Simulation summary

formula; symmetry; case; theory; remark; E_surf [J/m^2]; experimental value
orthorhombic Ta2CN; No. 44; (1 0 0) surface, d_slab = 7.4 Å; r2SCAN+SOC; doubtful: it includes the strain energy of another functional's geometry; 3.02; -
rhombohedral In4AlP4As; No. 160; (11-20) surface, d_slab = 6.2 Å; PBE; doubtful: it includes the strain energy of another functional's geometry; 0.61; -
cubic LiPd2Sn; No. 225; (1 1 0) surface, d_slab = 9.0 Å; RPBE; doubtful: it includes the strain energy of another functional's geometry; 0.78; -
α-quartz SiO2; -; (0001) surface, d_slab = 9.2 Å; SevenNet-0 (machine-learned potential); -; 2.21; SiO2 (quartz, P3121): mean surface energy 0.78 J/m² (powder)